EAM (force field) gives omega-Ta a ΔE vs. BCC of 147.8 meV per atom.
WC gives fcc Mo (remark: doubtful: it includes the strain energy of another functional's geometry) a ΔE vs. BCC of 432.8 meV per atom.
PET-OMat-S (machine-learned potential) predicts that K [R-3m] has a ΔE vs. BCC of -0.73 meV per atom.
SevenNet-l3i5 (machine-learned potential) predicts that hexagonal close-packed Ti has a ΔE vs. BCC of -33.60 meV per atom.
DFT-r2SCAN gives Nb [Fm-3m] (remark: doubtful: it includes the strain energy of another functional's geometry) a ΔE vs. BCC of 325.6 meV per atom.
PW91 predicts that In [P6_3/mmc] (relaxed from P63/mmc) (remark: doubtful: it includes the strain energy of another functional's geometry) has a ΔE vs. BCC of -6.72 meV per atom.
WC gives hcp Cr [P63/mmc] (remark: doubtful: it includes the strain energy of another functional's geometry) a ΔE vs. BCC of 424.0 meV per atom.